dimerized Si(100) (2×1) with a monolayer of H, one on each dimer atom, Cl atom (in Cl3In; bonded to In, and to Si of the surface) of reacted InCl3 (inserted into a surface Si-Si bond), surface coverage 0.85 nm⁻²
functional: HSE06 ΔSCF on r2SCAN+rVV10 geometries
remark: its lab check passed, but had no case like this; other products may be lower
chlorine 2p3/2 ionisation energy referred to the adsorbate-free surface's vacuum level after calibration against a single measured line: 204.39 eV

*CH3CHCHCH2 → *CH2CHCHCH2 + *H over Ru(10-15)
functional: r2SCAN+rVV10//rev-vdW-DF2
remark: not checked against measurements
energy of reaction with all species adsorbed separately: -0.68 eV

α-cristobalite SiO2(101) with 4.9 single silanols per nm², band of the symmetric C-H stretch of CH3 bonded to C (6 modes per cell) at the reacting site after the step O-H* + Mo(NtBu)2(NMe2)2 → O-Mo(NtBu)2(NMe2)* + HNMe2, 1.6 nm² cell
functional: PBEsol
remark: not checked against measurements; the product may have lower forms
IIR per cell (E ⊥ surface): 25 km/mol

Ta-doped Σ3 (112)[1-10] symmetric tilt grain boundary in bcc Mo, A = 0.73 nm² per solute
functional: r2SCAN
remark: not checked against measurements
surface binding energy of the solute relative to a substitutional site in bulk Mo, negative for binding, at the most stable site on either fracture surface: 0.02 eV

glassy InGaZnO4, O atom (neighbours Ga at 1.84 Å (which has 4 O), Zn at 1.95 Å (4 O), In at 2.12 Å (4 O); 3.2 Å from the defect) at an O vacancy (charge +1; the missing O was bonded to 1 In and 3 Zn; nearest metals Zn at 2.0 Å, In at 2.1 Å, Zn at 2.2 Å, Zn at 2.5 Å and Zn at 3.4 Å)
functional: HSE06 on r2SCAN geometries
remark: not checked against measurements; a learned potential made the glass; it may ionize in a larger cell; this form is never the stable one in HSE06
¹⁷O Fermi contact term: -54.6 MHz
smallest-magnitude ¹⁷O A-tensor principal component: -44.0 MHz
¹⁷O hyperfine coupling Ayy (intermediate-magnitude principal value): -44.3 MHz
¹⁷O hyperfine tensor eigenvalue of greatest magnitude: -75.5 MHz

vacuum-separated HfO2 (011) slab containing 8 cation planes and constructed from the non-centrosymmetric orthorhombic structure (space group Pca2_1), polarization along c, 1 F⁻ adsorbed on the positive surface and 1 H⁺ on the negative surface per 37 Å² cell
functional: one-shot HSE06 on r2SCAN+rVV10 orbitals and geometries
remark: not checked against measurements
E_surf (mean of both faces, relative to the crystal and free HF at 0 K): 1.01 J/m²
relative energy ΔE taking the bulk m-phase (P21/c) and isolated HF at 0 K as zero: 363.4 meV per cation
bulk energy of the parent phase with respect to monoclinic P21/c bulk: 71.9 meV per cation